Computed values

orthorhombic WTe2, n-type conduction
functional: HSE06 + SOC
largest ratio of power factor to scattering time at 300 K: 5.6 ×10¹⁰ W/(m K² s)
largest ratio of power factor to scattering time at 600 K: 16 ×10¹⁰ W/(m K² s)
largest ratio of power factor to scattering time at 900 K: 25 ×10¹⁰ W/(m K² s)

BaZn2As2 (space group Fddd)
functional: r2SCAN+rVV10
average frequency weighted by the Ba partial VDOS: 76 cm-1
average frequency weighted by the Zn partial VDOS: 134 cm-1
average frequency weighted by the As partial VDOS: 152 cm-1

AgCd2InS4 (space group I-42m, tetragonal)
functional: r2SCAN
average static dielectric constant: 9.2
mean polar phonon frequency: 35 meV
mean phonon energy: 22 meV

orthorhombic ZnSiN2
functional: r2SCAN
thermal expansion contribution to the band gap temperature coefficient at 300 K: -0.11 meV/K
implicit (lattice dilation) part of the zero-point bandgap correction: -67 meV
ΔEg(300 K) from thermal expansion (incl. zero-point): -83 meV